Mg$_2$InSbN$_4$ [Pmn2$_1$], Va$_{N}$ defect / a hydrogen-like model (on r2SCAN's band mass) (remark: a hydrogen-like estimate) / depth of the defect donor level below the conduction band edge (DD-RSH-CAM functional) 0.03 eV
Y$_2$ScTiGe$_2$ [Pccm] / r2SCAN meta-GGA / volumetric mass density 5.20 g/cm3 / decomposition energy ΔE$_d$ (compound minus competing phases) 25 meV per atom / cohesive energy of the solid 4.93 eV per atom / Fermi-level density of states 0.47 per eV per atom
KPb$_2$V$_3$O$_{12}$ [R$\bar{3}$c] / r2SCAN+U / volumetric mass density 4.24 g/cm3 / decomposition energy ΔE$_d$ (compound minus competing phases) 39 meV per atom
KCa$_4$Hg$_2$TlC$_{16}$ [P3m1] / r2SCAN+rVV10 / bulk modulus B 69 GPa
Cs$_2$PdSi$_5$S$_{12}$ [I4/mcm], (100) face / r2SCAN meta-GGA / ionization energy 5.3 eV
Ca$_4$MgTe$_5$ [R$\bar{3}$m], (01$\bar{1}$8) face / r2SCAN+rVV10 / surface energy σ 0.6 J/m²
Ta$_2$FeNiGe$_2$ [Pmn2$_1$] / r2SCAN meta-GGA / shear elastic modulus 84 GPa / Young modulus 222 GPa
ordered AlAs$_{0.25}$P$_{0.75}$ [Pmn2$_1$] / r2SCAN meta-GGA / total magnetic moment per atom 0.0 μ_B/atom
LiCd$_2$GaTe$_4$ [I$\bar{4}$] / HSE06 hybrid DFT / computed minimum direct band gap 1.86 eV / computed band gap in the presence of spin-orbit coupling 1.56 eV / volumetric mass density 5.21 g/cm3 / decomposition energy ΔE$_d$ (compound minus competing phases) 5 meV per atom
NaY$_{14}$Ga$_3$S$_{12}$ [Cm], (101) face / r2SCAN meta-GGA / surface energy σ 0.9 J/m²
ordered W$_{0.75}$Mo$_{0.25}$C [Imm2] / r2SCAN meta-GGA / volumetric mass density 13.88 g/cm3 / decomposition energy ΔE$_d$ (compound minus competing phases) 1 meV per atom / cohesive energy of the solid 7.67 eV per atom / Fermi-level density of states 0.15 per eV per atom
Hf$_3$Ti$_3$Os$_8$Sn$_2$ [Pm$\bar{3}$m], (110) face / r2SCAN+rVV10 / surface energy σ 2.9 J/m²
TaNi12Ge3 [P4/mmm] / r2SCAN meta-GGA / average volume per atom 11 Å^3/atom
CsCl-type NiBe, (110) face, sites: 2 / the study of adsorption in the RPA (on RPBE's orbitals and structures) / energy of on-top CO relative to the most favourable alternative site in the random-phase approximation -0.14 eV
FeNiSn [Cmcm], (001) surface / r2SCAN meta-GGA / surface energy σ 1.2 J/m²
CuAl$_3$PN$_5$ [C222$_1$], (051) face / r2SCAN meta-GGA / surface energy σ 2.5 J/m²